Calculated properties

Task: estimate the PBE+D3 result for BaSrOI₂ in #46 (remark: doubtful).
Answer: hole conductivity effective mass (directional harmonic mean) 1.216 m_0

Q: What does DFT (LDA) give for a neutral Si-on-Hf antisite in HfSiO₄ in #119 (biaxially strained by +1% in the (001) plane (ordered-cell indices), supercell of 24 atoms, chemical potentials of the pure elements) (remark: doubtful: it includes the strain energy of another functional's geometry)?
A: The E_f is 3.35 eV.

Q: What does DFT-PBEsol give for the (010) facet of TiNbSi₄ in #38 (3.5-Å-thick slab)?
A: The surface formation energy is 2.28 J m-2.

Q: What does DFT-PBEsol give for the (100) facet of Ba₃Al₂Si₂ in #71 (6.4-Å-thick slab)?
A: The surface formation energy is 0.84 J m-2.

Task: estimate the HSE06@PBE result for La₂O₂Se in #12 (biaxially strained by +1% in the (10-10) plane).
Answer: calculated max. energy gap near E_F 3.390 eV and calculated highest occupied to lowest unoccupied eigenvalue gap 3.390 eV

Q: What does PBE+D3(BJ) give for Zn3InGaO6 in R3m?
A: The calculated max. energy gap near E_F is 1.091 eV and the calculated highest occupied to lowest unoccupied eigenvalue gap is 1.091 eV.
When Zn3InGaO6 (amorphous) is measured, the optical gap is 2.95 eV (298 K, nominal target composition, film Zn content differs, Tauc plot).

Q: What does DFT-PBEsol give for a neutral Zr-on-Al antisite in Zr2AlC MAX phase in P63/mmc (32-atom cell)?
A: The average outward movement of the atoms coordinating the defect site is 0.014 angstrom and the largest displacement of a host atom is 0.086 angstrom.

Q: What does WC give for the (11-20) facet of PbCdTe₂ in #166 (6.6-Å-thick slab) (remark: doubtful: it includes the strain energy of another functional's geometry)?
A: The surface formation energy is 0.44 J m-2.

Task: estimate the HSE06@PBE result for the (11-20) facet of HgZnS₂ in #156 (7.9-Å-thick slab).
Answer: E_vac − E_CBM 4.07 eV

Task: estimate the DFT-PBEsol result for Sn₂Ge₃ in #8.
Answer: density of states N(E) averaged over approximately E_F ± 0.4 eV 0.082 states/eV per atom

Q: What does DFT-PBEsol give for the (010) facet of FeB-type YNi (4.1-Å-thick slab)?
A: The calculated band gap is 0.00 eV.

Task: estimate the DFT-PBEsol result for a neutral Ag-on-Au antisite in AgAuO in #67 (periodic cell with 24 atoms).
Answer: average outward movement of the atoms coordinating the defect site 0.041 angstrom and largest displacement of a host atom 0.042 angstrom

Task: estimate the HSE06@PBE result for an ultrathin sheet of 2H-WSSe (1 monolayer) (remark: doubtful).
Answer: ionization potential 5.94 eV

Q: What does DFT (LDA) give for a neutral C vacancy in Si2COS in Cc (30-atom cell, from the pure elements) (remark: doubtful: it includes the strain energy of another functional's geometry)?
A: The E_f is 1.54 eV.

Q: What does DFT-PBEsol give for substitutional Ga on the B site in Th₃B₂C₃ in #10 (1 in every 8 substituted)?
A: The density of states N(E) averaged over approximately E_F ± 0.4 eV is 0.412 states/eV per atom.

Q: What does DFT-r2SCAN give for a neutral N monovacancy in Zr₃CN₂ in #139 (relative to the pure elements, supercell of 30 atoms)?
A: The E_f is 3.73 eV.